DFT results

With r²SCAN, we obtain for TlAuF4 (Immm) a formation energy of -1.55 eV per atom.

With HSE06, we obtain for CsPbCl3 (Pnma) a theoretical least direct gap of 4.46 eV.

Calculations on YCo2RuB2 (Cmmm) (no spin) with r²SCAN yield a formation energy of -0.43 eV per atom.

Calculations on CaLaV2O6 (R32) (bands: pbesol, kelvin: 600) with PBEsol+DMFT on the frontier bands at 600 K, paramagnetic yield a paramagnet's gap by DMFT on the frontier bands of 0.0 eV, a mass enhancement by DMFT on the frontier bands of 2.5, an electronic heat capacity coefficient γ by DMFT on the frontier bands, per formula unit of 28.6 mJ/(mol K²), a paramagnet's lasting local moment along one axis by DMFT on the frontier bands of 0.9 μB and an instantaneous local moment along one axis by DMFT on the frontier bands of 1.41 μB.

With HSEsol, we obtain for CsKMg₂Bi₂ (P4/nmm) a theoretical band gap of 1.06 eV.

With r²SCAN, we obtain for ytterbium(II) bromide (P4₂/mnm) a formation energy of -2.18 eV per atom.

Calculations on Co₈O₃(PO₄)₄Cl (P1) with r²SCAN+U yield a net magnetic moment of 0.03 μB per atom.

Calculations on Nb3Ru3Sb2As (P3m1) with r²SCAN yield a volume of 18.8 Å³ per atom.